First-principles data

Q: What does r²SCAN+rVV10 give for the reaction [C2H3O2]* + MoCl5 → Cl* + [C2H3O2]MoCl4* at a full inhibitor layer of acetic acid (bound by AcOH → C2H3O2* + ½ H2; 6.7 per nm²) on bare Cu(111) slab (supercell area of 1.48 nm²) (remark: an unconfirmed saddle)?
A: The net Bader charge of the reacting Cu atom at the TS is 0.22 e, the net Bader charge of the reacting O atom at the TS is -1.23 e, the net Bader charge of the reacting Mo atom at the TS is 2.01 e and the net Bader charge of the reacting Cl atom at the TS is -0.48 e.